Calculated properties

| formula | case | functional | stockholder (Hirshfeld) charge on Si [e] | Hirshfeld charge on the germyl ligand [e] | Hirshfeld charge per dimethylamido ligand [e] | Hirshfeld spin density on Si | Hirshfeld spin population on the germyl ligand | spin population per NMe2 group (Hirshfeld) |
|---|---|---|---|---|---|---|---|---|
| gaseous Si(GeH3)(NMe2)3⁺ | doublet, cation of: tris(dimethylamino)(germyl)silane | ωB97X-D3(BJ) | 0.43 | 0.22 | 0.12 | 0.10 | 0.40 | 0.16 |